| Crystal | Space group | Case | Functional | Remark | Highest Γ-point phonon frequency [cm⁻¹] |
|---|---|---|---|---|---|
| Pt2Mo3Ta3 | R32 | - | EAM (force field) | without LO-TO splitting | 288 |
| ordered Rb0.5K2.5P | P3m1 | under biaxial strain of -0.75% in the (0001) plane | Hartree-Fock | without LO-TO splitting | 181 |
| KFeO6Cl | P312 | - | HSE06 | without LO-TO splitting | 851 |
| stannite copper zinc germanium sulfide | - | +0.8% uniaxial strain parallel to [001] | MACE-MPA-0+D3(BJ) (machine-learned potential) | without LO-TO splitting | 354 |
| MoW2Zr2Ta | Amm2 | - | PET-OMAD-S (machine-learned potential) | without LO-TO splitting | 241 |
| MgBa2S2Br2 | I4/mmm | under biaxial strain of -1% in the (100) plane | r²SCAN | without LO-TO splitting | 387 |
| Pt2Co | Immm | at the lattice parameters of RhPt2 | r²SCAN | without LO-TO splitting | 175 |
| Ag6In | C2/m | on the lattice of Ag6Al | PBEsol | without LO-TO splitting | 179 |
| β1-trinickel silicide | - | - | HSE06 | without LO-TO splitting | 333 |
| ordered Mg0.8Hg0.2S0.2Te0.8 | R3m | at the lattice parameters of Cd4HgSTe4 | PBEsol | without LO-TO splitting | 342 |
| ordered Sn0.75Ge0.25Se | Pm | -0.75% uniaxial strain parallel to [010] | rVV10 | without LO-TO splitting | 191 |
| Ru2MnNb | P4/mmm | - | PBEsol | without LO-TO splitting | 257 |